We ran r2SCAN+D3(BJ)-ATM on monoclinic AlNbO<sub>4</sub> [C2/m] and found that its calculated min. direct gap is 4.271 eV. We ran HSE on rhombohedral ordered CdS<sub>0.25</sub>Se<sub>0.75</sub> [R3m] (-2% biaxial strain in the (0001) plane) and found that its lattice parameter a is 4.211 angstrom, its c-axis length is 42.87 angstrom, its volumetric mass density is 5.438 g cm⁻³, its ⟨d<sub>NN</sub>⟩ is 2.597 angstrom, its minimum distance from Se to its nearest neighbors is 2.626 angstrom and its first-shell Se bond distance (max.) is 2.654 angstrom. When tetragonal Ag2 Mg1 Pb1 Se4 [I-42m] is calculated with r²SCAN, the V/N is 28 Å^3/atom. When trigonal Be1 Mg1 Te6 Zn4 [P3m1] is calculated with GGA-PBEsol (remark: without LO-TO splitting), the top zone-centre optical mode is 468 cm-1. We ran GGA-PBEsol on cubic Cs2 Pt1 [Fm-3m] and found that its calculated min. direct gap is 1.581 eV. We ran r2SCAN+rVV10 on Sn2Cd3Se2Te3 [R3m] and found that its formation energy is -0.4 eV atom⁻¹. When SrCa3Sn2O8 [Pm] is calculated with r²SCAN, the V/N is 13 Å^3/atom. We ran r²SCAN on tetragonal Ag1 Ga1 S4 Zn2 [I-42m] and found that its static dielectric constant ε<sub>0</sub> is 9. We ran HSE on monoclinic Ag1 B1 O2 [C2/m] and found that its calculated min. direct gap is 3.340 eV and its hole eff. mass (directional harmonic avg.) is 1.963 m₀. When orthorhombic Ba4 Bi1 Cl5 [Immm] is calculated with MACE-MPA-0 (machine-learned potential), the minimum optical phonon frequency ω<sub>min</sub> at the Γ point (imaginary modes negative) is 38.03 cm-1. We ran r²SCAN on Al4P2AsSb [P3m1] and found that its calculated bandgap is 0.8 eV. When monoclinic Cd1 Hg4 S1 Se1 Te3 [Cm] is calculated with Stillinger-Weber (force field) (remark: without LO-TO splitting), the top zone-centre optical mode is 341 cm-1.